Simulation summary

rev-vdW-DF2 run on AlTlNAs (space group R3m) finished: computed band gap = 0.00 eV